Compound  Case  Method  Remark  Result
a-InGaO (In:Ga = 2:1)  O atom (neighbours Ga at 1.93 Å (which has 5 O), In at 2.11 Å (6 O), In at 2.18 Å (5 O); 1.87 Å from the defect) at an O vacancy (charge +2; the missing O was bonded to 3 In and 1 Ga; nearest metals Ga at 2.1 Å, In at 2.2 Å, In at 2.6 Å, In at 2.6 Å and Ga at 3.3 Å), broadened by 1 eV, energy scale aligned to the experimental peak of ZnO  r2SCAN with a full core hole  such values missed their lab check; a learned potential made the glass  leading-edge position of the O K-edge XAS at σ_abs = 0.25 Mb 531.59 eV; O K-edge XAS intensity-weighted average energy (IWAE, 528–548 eV) 538.40 eV; O K-edge XANES peak energy (peak 1 of 3) 534.0 eV; position of the 2nd of 3 oxygen K-edge absorption peaks 539.3 eV; photon energy at the 3rd of 3 O K-edge absorption maxima 545.9 eV
amorphous mixed oxide of indium, gallium and zinc in the atomic proportions 3:2:1  O atom (of a hydroxyl; neighbours Ga at 1.90 Å (which has 4 O), Zn at 2.00 Å (5 O); H at 1.000 Å; 1.0 Å from the defect) at interstitial H (charge +1; as a hydroxyl; nearest metals Ga at 2.2 Å, Ga at 2.4 Å, Zn at 2.5 Å, In at 3.0 Å and In at 3.0 Å), broadened by 1 eV, energy scale aligned to the experimental peak of ZnO  LAK with a full core hole on r2SCAN geometries  such values missed their lab check; a learned potential made the glass  leading-edge position of the O K-edge XAS at σ_abs = 0.25 Mb 533.74 eV; O K-edge XAS intensity-weighted average energy (IWAE, 528–548 eV) 539.64 eV; energy of the sole O K-edge XANES peak 539.1 eV
amorphous mixed oxide of indium, gallium and zinc in the atomic proportions 2:1:1  O atom (neighbours Ga at 1.86 Å (which has 5 O), Ga at 1.88 Å (5 O), Zn at 2.10 Å (4 O), In at 2.14 Å (6 O)), melt-quench model no. 8, without defects, 1 eV smearing, energy calibration from the experimental ZnO peak position  r2SCAN with half a core hole  such values missed their lab check; a learned potential made the glass  leading-edge position of the O K-edge XAS at σ_abs = 0.25 Mb 533.10 eV; O K-edge XAS intensity-weighted average energy (IWAE, 528–548 eV) 539.37 eV; energy of the sole O K-edge XANES peak 538.6 eV
a-GaZnO (Ga:Zn = 1:2)  O atom (neighbours Zn at 1.82 Å (which has 3 O), Zn at 1.93 Å (4 O), Zn at 1.95 Å (5 O); 3.61 Å from the defect) at an O vacancy (charge +2; the missing O was bonded to 2 Ga and 2 Zn; nearest metals Zn at 2.1 Å, Ga at 2.5 Å, Ga at 2.6 Å, Ga at 2.6 Å and Zn at 2.7 Å), broadened by 1 eV, energy scale aligned to the experimental peak of ZnO  r2SCAN with half a core hole  such values missed their lab check; a learned potential made the glass  leading-edge position of the O K-edge XAS at σ_abs = 0.25 Mb 531.29 eV; O K-edge XAS intensity-weighted average energy (IWAE, 528–548 eV) 538.82 eV; O K-edge XANES peak energy (peak 1 of 4) 533.3 eV; position of the 2nd of 4 oxygen K-edge absorption peaks 536.6 eV; photon energy at the 3rd of 4 O K-edge absorption maxima 541.9 eV; oxygen K-edge absorption peak energy (4th of 4 peaks) 546.6 eV
amorphous InGaZnO4 (cooled at 3 K/ps)  random O atom, defect-free  r2SCAN with a full core hole  such values missed their lab check; a learned potential made the glass  mean O K-edge onset energy of the 7 sites coordinated by 1 In and 2 Ga (at a cross section of 0.25 Mb, 1 eV broadening, aligned to the experimental ZnO peak) 532.40 eV; O K-edge onset for O bonded to 1 In + 1 Ga + 1 Zn (σ = 0.25 Mb, 1 eV broadening, calibrated to expt. ZnO peak, avg. of 8 sites) 531.96 eV; O K-edge onset for O bonded to 1 In + 1 Ga + 2 Zn (σ = 0.25 Mb, 1 eV broadening, calibrated to expt. ZnO peak, avg. of 4 sites) 532.44 eV; mean O K-edge onset energy of the 3 sites coordinated by 1 In and 3 Zn (at a cross section of 0.25 Mb, 1 eV broadening, aligned to the experimental ZnO peak) 532.01 eV; spectral center of mass of the oxygen K-edge XAS within 528–548 eV, after 1 eV broadening and alignment to the measured ZnO peak, mean over 64 sites 538.54 eV; centroid energy E_c of the O K-edge X-ray absorption spectrum (integration window 528–548 eV, 1 eV broadening, measured ZnO peak as energy calibrant, smallest value for 64 sites) 537.67 eV
amorphous mixed oxide of indium, gallium and zinc in the atomic proportions 3:1:1  O atom (neighbours Ga at 1.92 Å (which has 5 O), In at 2.08 Å (4 O), Zn at 2.09 Å (5 O), In at 2.22 Å (6 O)), melt-quench model no. 8, without defects, 1 eV smearing, energy calibration from the experimental ZnO peak position  r2SCAN with half a core hole  such values missed their lab check; a learned potential made the glass  leading-edge position of the O K-edge XAS at σ_abs = 0.25 Mb 531.89 eV; O K-edge XAS intensity-weighted average energy (IWAE, 528–548 eV) 538.73 eV; O K-edge XANES peak energy (peak 1 of 3) 535.0 eV; position of the 2nd of 3 oxygen K-edge absorption peaks 537.5 eV; photon energy at the 3rd of 3 O K-edge absorption maxima 542.0 eV
amorphous mixed oxide of indium, gallium and zinc in the atomic proportions 1:1:4  O atom (neighbours Zn at 1.88 Å (which has 3 O), Zn at 1.99 Å (4 O), In at 2.22 Å (5 O), In at 2.39 Å (6 O); 2.98 Å from the defect) at an O vacancy (charge +2; the missing O was bonded to 1 Ga and 2 Zn; nearest metals Zn at 2.1 Å, Zn at 2.3 Å, Ga at 2.9 Å, Zn at 3.1 Å and Zn at 3.2 Å), broadened by 1 eV, energy scale aligned to the experimental peak of ZnO  LAK with a full core hole on r2SCAN geometries  such values missed their lab check; a learned potential made the glass  leading-edge position of the O K-edge XAS at σ_abs = 0.25 Mb 531.54 eV; O K-edge XAS intensity-weighted average energy (IWAE, 528–548 eV) 538.08 eV; O K-edge XANES peak energy (peak 1 of 3) 533.4 eV; position of the 2nd of 3 oxygen K-edge absorption peaks 537.5 eV; photon energy at the 3rd of 3 O K-edge absorption maxima 545.2 eV
a-InZnO (In:Zn = 1:2)  O atom (neighbours Zn at 2.03 Å (which has 5 O), In at 2.09 Å (3 O), In at 2.11 Å (5 O), Zn at 2.14 Å (4 O); 2.93 Å from the defect) at an O vacancy (charge 0; the missing O was bonded to 3 In and 1 Zn; nearest metals In at 1.2 Å, Zn at 2.1 Å, In at 2.3 Å, In at 3.1 Å and In at 3.2 Å), broadened by 1 eV, energy scale aligned to the experimental peak of ZnO  r2SCAN with a full core hole  such values missed their lab check; a learned potential made the glass; the structure isn't a minimum in HSE06  leading-edge position of the O K-edge XAS at σ_abs = 0.25 Mb 531.34 eV; O K-edge XAS intensity-weighted average energy (IWAE, 528–548 eV) 538.61 eV; O K-edge XANES peak energy (peak 1 of 2) 535.7 eV; position of the 2nd of 2 oxygen K-edge absorption peaks 545.0 eV